Simulation summary

Task: estimate the PBEsol result for Al4YLa in F-43m.
Answer: bulk resistivity at room temperature 65.3 μΩ-cm

Q: What does r²SCAN give for Mo5Ta7 in P4/mmm?
A: The bulk resistivity at room temperature is 11.0 μΩ-cm.

Task: estimate the r²SCAN result for Ho4BBr5 in C2/m.
Answer: bulk resistivity at room temperature 98.6 μΩ-cm

Q: What does r²SCAN give for TmCd2 in P6/mmm?
A: The bulk resistivity at room temperature is 23.3 μΩ-cm.

Task: estimate the r²SCAN result for IrNiTh2 in P2_1/m.
Answer: bulk resistivity at room temperature 16.0 μΩ-cm

Task: estimate the r²SCAN result for Hf3Te2 in I4/mmm.
Answer: bulk resistivity at room temperature 60.7 μΩ-cm

Task: estimate the PBEsol result for LaZnAl in C2/m.
Answer: bulk resistivity at room temperature 51.2 μΩ-cm

Q: What does r²SCAN give for ZrTi2SnN in Cmcm?
A: The bulk resistivity at room temperature is 45.3 μΩ-cm.

Q: What does r²SCAN give for ThMgCd4 in P6/mmm?
A: The bulk resistivity at room temperature is 23.3 μΩ-cm.

Q: What does PBEsol give for Al2MoTi3 in P-3m1?
A: The bulk resistivity at room temperature is 61.3 μΩ-cm.

Q: What does r²SCAN give for monoclinic V6C5 in C2/m?
A: The bulk resistivity at room temperature is 30.5 μΩ-cm.

Task: estimate the r²SCAN result for Zr6N5 in C2/m.
Answer: bulk resistivity at room temperature 42.5 μΩ-cm

Q: What does r²SCAN give for La4Zn2O in I4/mmm?
A: The bulk resistivity at room temperature is 52.7 μΩ-cm.

Task: estimate the r²SCAN result for PdY in Cmcm.
Answer: bulk resistivity at room temperature 15.5 μΩ-cm

Task: estimate the PBEsol result for Zr2Y3N4 in C2/m.
Answer: bulk resistivity at room temperature 45.4 μΩ-cm

Experiment gives HfN (Fm-3m) a resistivity of 33 μΩ cm (fcc).
Task: estimate the r²SCAN result for delta-HfN.
Answer: bulk resistivity at room temperature 15.6 μΩ-cm

Task: estimate the r²SCAN result for Zr5O2N in C2/c.
Answer: bulk resistivity at room temperature 136.7 μΩ-cm

Task: estimate the r²SCAN result for In5Ni3Y2 in Cmc2_1.
Answer: bulk resistivity at room temperature 42.2 μΩ-cm

Task: estimate the r²SCAN result for Th5Rh2 in C2/c.
Answer: bulk resistivity at room temperature 133.3 μΩ-cm

Task: estimate the PBEsol result for L12 Ni3Ge in Pm-3m.
Answer: bulk resistivity at room temperature 36.2 μΩ-cm

Task: estimate the PBEsol result for Ni2ScGe in P6_3/mmc.
Answer: bulk resistivity at room temperature 14.8 μΩ-cm

Q: What does PBEsol give for AgTi2 in I4/mmm?
A: The bulk resistivity at room temperature is 24.6 μΩ-cm.

Task: estimate the PBEsol result for Zr3InN2 in P6_3/mmc.
Answer: bulk resistivity at room temperature 95.7 μΩ-cm

Q: What does r²SCAN give for HfZr5N5 in C2/m?
A: The bulk resistivity at room temperature is 39.1 μΩ-cm.

Task: estimate the r²SCAN result for Ti4HfN4 in C2/m.
Answer: bulk resistivity at room temperature 58.5 μΩ-cm

Task: estimate the r²SCAN result for Ga3Cu2Y3 in Cmcm.
Answer: bulk resistivity at room temperature 53.9 μΩ-cm

Q: What does r²SCAN give for ZrHf4N5 in I4/m?
A: The bulk resistivity at room temperature is 17.9 μΩ-cm.

Task: estimate the r²SCAN result for AlPtHo in Pnma.
Answer: bulk resistivity at room temperature 31.2 μΩ-cm

Task: estimate the PBEsol result for Pd3P in Pnma.
Answer: bulk resistivity at room temperature 35.7 μΩ-cm

Q: What does PBEsol give for SrGe2 in P-3m1?
A: The bulk resistivity at room temperature is 45.0 μΩ-cm.

Task: estimate the r²SCAN result for Hf4GaN3 in P6_3/mmc.
Answer: bulk resistivity at room temperature 36.8 μΩ-cm

Q: What does r²SCAN give for Hf3C2N in Immm?
A: The bulk resistivity at room temperature is 11.2 μΩ-cm.